Computed values

substitutional N on the O site in amorphous Ga-Zn-O (Ga:Zn = 5:1), mean over sites; HSE06 (relaxed in HSE06) (remark: a learned potential made the glass; not checked against measurements, and a related check on crystals missed); donor ionization energy (+1/0): 1.59 eV; (0/−1) defect level below the bottom of the conduction band: 1.57 eV; (+1/−1) defect level above the top of the valence band: 1.88 eV; (+1/0) defect level above the top of the valence band: 1.87 eV; acceptor ionization energy (0/−1): 1.89 eV
C on N's site beside a vacancy of N in free-standing monolayer h-BN; dielectric-dependent range-separated hybrid r²SCAN (remark: the conduction band edge is a weakly bound state; such values missed their lab check); donor ionization energy (+1/0): 5.93 eV; (0/−1) defect level below the bottom of the conduction band: 1.68 eV
rhombohedral MoS2, substitutional Ni impurity at the Mo site (NiMo); DD-RSH-CAM (remark: less sure for a partly filled d or f shell; this method missed its lab check); (−1/−2) defect level below the bottom of the conduction band: 0.36 eV
O interstitial in amorphous Ga-Zn-O (Ga:Zn = 1:1), at a site where it rests at charge 0 as a peroxide ion, with O bonded to Ga at 1.92 Å, Ga at 1.93 Å, and O bonded to Zn at 2.04 Å, Zn at 2.13 Å; HSE06 (relaxed in HSE06) (remark: a learned potential made the glass; not checked against measurements, and a related check on crystals missed; one site in one model; may include the glass's own relaxation; includes a lasting rearrangement of the glass; a lower form of another sort isn't counted); (−1/−2) defect level below the bottom of the conduction band: 2.05 eV; (−1/−2) defect level above the top of the valence band: 0.81 eV